{"compound": "In2Ba3As3P", "space_group": "C2", "method": "r2SCAN", "ρ_calc [g/cm^3]": 5.165, "mean distance to the closest neighbouring atom [angstrom]": 2.830, "unit-cell parameter a [angstrom]": 14.34, "unit-cell parameter b [angstrom]": 11.12, "c-axis lattice parameter [angstrom]": 7.232, "β (conventional cell) [deg]": 90.22}
{"compound": "ZnPdLa2As2O2", "space_group": "P-4m2", "system": "biaxial ε∥ = +2.4%, (110) plane", "method": "HSE06", "density of states within about 0.2 eV of the Fermi energy [states/eV per atom]": 0.353, "E(ε) − E(0) [meV per atom]": 8.544, "mean in-plane normal stress in the tension-positive convention [GPa]": 2.967}
{"compound": "In2PtPd", "space_group": "Fm-3m", "method": "BEEF-vdW", "density of states within about 0.2 eV of the Fermi energy [states/eV per atom]": 0.394, "average vF [10⁵ m/s]": 9.317, "Hill-averaged shear modulus GH [GPa]": 24.86, "Hill Young's modulus EH [GPa]": 69.42, "C11 [GPa]": 127.9, "C12 [GPa]": 103.5}
{"compound": "ZnPd3", "space_group": "Pm-3m", "method": "LDA", "average volume per atom [Å³ per atom]": 13.8}
{"compound": "CsKCd2SPo2", "space_group": "Cm", "system": "+1.2% biaxial strain in the (001) plane", "method": "HSE06", "calculated electronic band gap [eV]": 1.67}
{"compound": "SnPb2STe2", "space_group": "P3m1", "method": "r2SCAN", "unit-cell parameter a [angstrom]": 4.448, "c-axis lattice parameter [angstrom]": 10.98, "ρ_calc [g/cm^3]": 7.241, "mean distance to the closest neighbouring atom [angstrom]": 3.059, "min. Pb–1NN distance [angstrom]": 2.938, "longest center-to-vertex distance in the Pb coordination polyhedron [angstrom]": 3.353}
{"compound": "NiSbSe", "space_group": "Pmn2_1", "method": "r2SCAN", "bulk resistivity at room temperature [uOhm cm]": 24.2}
{"compound": "F (fluorine)", "space_group": "P6_3/m", "system": "1 GPa", "method": "HSE06+D3", "calculated smallest valence-to-conduction band gap at the same k-point [eV]": 6.628}
{"compound": "Rh3Ag2Sb", "space_group": "P-3m1", "system": "+2.4% biaxial strain in the (0001) plane, other dimensions held", "method": "r2SCAN", "density of states within about 0.2 eV of the Fermi energy [states/eV per atom]": 0.891, "E(ε) − E(0) [meV per atom]": 21.31, "mean in-plane normal stress in the tension-positive convention [GPa]": 8.363}
{"compound": "W2MoS5Te", "space_group": "Cm", "method": "HSE06+D3(BJ)", "calculated electronic band gap [eV]": 1.54}
{"compound": "Zn4SSe2Te", "space_group": "Pmm2", "system": "[100], [010] shear strain component = +2.4%", "method": "HSE06", "calculated smallest valence-to-conduction band gap at the same k-point [eV]": 1.993, "E(ε) − E(0) [meV per atom]": 0.798, "shear stress component [GPa]": 0.450}
{"compound": "BiAg3Se4", "space_group": "C2/m", "method": "TASK", "density of states within about 0.2 eV of the Fermi energy [states/eV per atom]": 0.360}